compound; space group; system; functional; remark; result; lab value
NbSn3S8; -; 2D sheet; DFT (PBE); -; density of states within about 0.2 eV of the Fermi level 0.359 states/eV per atom; -
Ag3Cu3Sn2; Pm; +1.5% uniaxial deformation along [010]; DFT (PBE); -; density of states within about 0.2 eV of the Fermi level 0.247 states/eV per atom; -
RuCu2Al6; I4/mmm; pressure: 3 GPa; DFT (PBE); -; density of states within about 0.2 eV of the Fermi level 0.411 states/eV per atom; -
SRO (SrRuO3); I4/mcm; (110) biaxial strain, ε∥ = +1.5%, ε⊥ = 0; DFT (PBEsol); -; "density of states within about 0.2 eV of the Fermi level 0.511 states/eV per atom; spin polarisation near the Fermi level -20.75 %; largest spin moment on one atom 1.191 μB; energy relative to the unstrained cell 6.552 meV/atom; mean in-plane stress, positive in tension 6.143 GPa"; unstrained SrRuO3 (perovskite, Pnma): ordered moment 1.4 μB (for Ru, neutron diffraction)
hcp Rh; P63/mmc; at 6 GPa; rSCAN; -; "density of states within about 0.2 eV of the Fermi level 1.607 states/eV per atom; mean Fermi velocity 3.961 10⁵ m/s"; -
LaNi2Ge2; I4/mmm; -; DFT (r2SCAN); -; density of states within about 0.2 eV of the Fermi level 0.738 states/eV per atom; -
L12 Cu3Pd; -; -; DFT (PBEsol); -; "density of states within about 0.2 eV of the Fermi level 0.366 states/eV per atom; shear modulus (Hill average) 58.26 GPa; Young's modulus (Hill average) 157.4 GPa; elastic constant C11 217.6 GPa; elastic constant C12 154.9 GPa; elastic constant C44 88.07 GPa"; -
Fe5Mn3Pt2; R-3m; -; DFT (PBE); -; "density of states within about 0.2 eV of the Fermi level 1.382 states/eV per atom; spin polarisation near the Fermi level -6.13 %; largest spin moment on one atom 2.860 μB"; -
Na6CTe; Pmmm; -; DFT (PBEsol); -; density of states within about 0.2 eV of the Fermi level 0.261 states/eV per atom; -
Ag3Cu2NiSn2; Pm; (001) biaxial strain, ε∥ = +4.5%, ε⊥ = 0; DFT (PBEsol); -; "density of states within about 0.2 eV of the Fermi level 0.378 states/eV per atom; energy relative to the unstrained cell 42.81 meV/atom; mean in-plane stress, positive in tension 8.354 GPa"; -
Pt2SiGe; Pmc21; -0.75% uniaxial strain along [100]; DFT (PBE); -; "density of states within about 0.2 eV of the Fermi level 0.245 states/eV per atom; energy relative to the unstrained cell 0.346 meV/atom; uniaxial stress, positive in tension -0.878 GPa"; -
FeNi2O3; P-3m1; +0.8% equibiaxial strain in (10-10); DFT (PBEsol); not the ground state; "density of states within about 0.2 eV of the Fermi level 0.987 states/eV per atom; spin polarisation near the Fermi level -36.16 %; largest spin moment on one atom 3.501 μB; energy relative to the unstrained cell 0.575 meV/atom; mean in-plane stress, positive in tension 1.264 GPa"; -
InGaSe2; P4/mmm; -; DFT (LDA); -; "density of states within about 0.2 eV of the Fermi level 0.379 states/eV per atom; mean Fermi velocity 8.252 10⁵ m/s; shear modulus (Hill average) 26.21 GPa; Young's modulus (Hill average) 69.71 GPa; elastic constant C11 102.5 GPa; elastic constant C12 59.03 GPa"; -
beta-MgPd3; -; -; AM05; -; density of states within about 0.2 eV of the Fermi level 0.908 states/eV per atom; -
tin antimonide (SnSb); Pmna; (001) biaxial strain, ε∥ = -3%, ε⊥ = 0; DFT (PBE); doubtful: the k-mesh, or the interpolation on it, may be too coarse; density of states within about 0.2 eV of the Fermi level 0.538 states/eV per atom; -
Co2NiSn2S2; C2/m; +1% uniaxial deformation along [001]; DFT (PBE); -; "density of states within about 0.2 eV of the Fermi level 0.864 states/eV per atom; energy relative to the unstrained cell 0.617 meV/atom; uniaxial stress, positive in tension 1.169 GPa"; -
CdPdO2; P4/mmm; -; DFT (PBE); -; "density of states within about 0.2 eV of the Fermi level 0.426 states/eV per atom; mean Fermi velocity 3.489 10⁵ m/s; shear modulus (Hill average) 25.93 GPa; Young's modulus (Hill average) 72.74 GPa; elastic constant C11 266.4 GPa; elastic constant C12 174.5 GPa"; -
TaCuS2; P63mc; +1.5% biaxial strain in the (0001) plane; DFT (r2SCAN); -; density of states within about 0.2 eV of the Fermi level 0.028 states/eV per atom; -
Pt2CdZn; P4/mmm; -; DFT (PBEsol); -; "density of states within about 0.2 eV of the Fermi level 0.226 states/eV per atom; mean Fermi velocity 10.60 10⁵ m/s"; -
rock-salt TiN; Fm-3m; +3% uniaxial strain along [001]; DFT (PBEsol); -; "density of states within about 0.2 eV of the Fermi level 0.413 states/eV per atom; mean Fermi velocity 7.149 10⁵ m/s; energy relative to the unstrained cell 14.70 meV/atom; uniaxial stress, positive in tension 15.52 GPa"; -
K2BiNbS6; P4/m; at 6 GPa; AM05; doubtful; density of states within about 0.2 eV of the Fermi level 0.124 states/eV per atom; -
ZnPb2; I4/mcm; -; DFT (LDA); -; density of states within about 0.2 eV of the Fermi level 0.408 states/eV per atom; -
PdNiGeSi; Pm; +1.5% equibiaxial strain in (001); DFT (PBE); -; "density of states within about 0.2 eV of the Fermi level 0.254 states/eV per atom; energy relative to the unstrained cell 3.836 meV/atom; mean in-plane stress, positive in tension 2.695 GPa"; -
CuSn4; Ccce; -1% uniaxial strain along [010]; DFT (PBEsol); -; density of states within about 0.2 eV of the Fermi level 0.438 states/eV per atom; -
Be5Sc; P6/mmm; -; vdW-DF-cx; -; density of states within about 0.2 eV of the Fermi level 0.259 states/eV per atom; -
MoAsI; P-6m2; -; DFT (r2SCAN); -; density of states within about 0.2 eV of the Fermi level 1.007 states/eV per atom; -
Hf4WSi5; R-3m; -; DFT (r2SCAN); -; density of states within about 0.2 eV of the Fermi level 0.207 states/eV per atom; -
LaTiO2S; P4/mmm; pressure: 2 GPa; DFT (PBE); -; density of states within about 0.2 eV of the Fermi level 0.389 states/eV per atom; -
Ni3Fe; I4/mmm; -; DFT (PBEsol); -; "density of states within about 0.2 eV of the Fermi level 0.993 states/eV per atom; spin polarisation near the Fermi level -66.60 %; largest spin moment on one atom 2.744 μB; energy relative to the P2/m structure -34.11 meV/atom"; Fe0.25Ni0.75 (Pm-3m): ordered moment 3.1 μB (single crystal, for Fe, 300 K, atomically ordered, neutron scattering)
TiTaO4; Cmmm; -2% uniaxial strain along [010]; DFT (PBE); -; "density of states within about 0.2 eV of the Fermi level 0.531 states/eV per atom; spin polarisation near the Fermi level 59.01 %; largest spin moment on one atom 0.514 μB; energy relative to the unstrained cell 5.025 meV/atom; uniaxial stress, positive in tension -6.807 GPa"; -
Cd2BiCl; P-6m2; -; WC; -; "density of states within about 0.2 eV of the Fermi level 0.271 states/eV per atom; mean Fermi velocity 4.812 10⁵ m/s"; -
Ni3Al; Fm-3m; at 6 GPa; WC; -; "density of states within about 0.2 eV of the Fermi level 0.682 states/eV per atom; mean Fermi velocity 3.174 10⁵ m/s"; -